First-principles data

1. rhombohedral BiAlO₃, +2.4% axial strain in the [112̄0] direction: r²SCAN E_strained − E_unstrained 4.066 meV per atom, uniaxial stress (tension positive) 5.144 GPa
2. InAl3SbAs3 (P3m1), +2% biaxial strain in the (0001) plane, other dimensions held: PET-MAD-S 1.6 (machine-learned potential) E_strained − E_unstrained 9.185 meV per atom, direction-averaged in-plane stress σ_ip (positive for tension) 2.741 GPa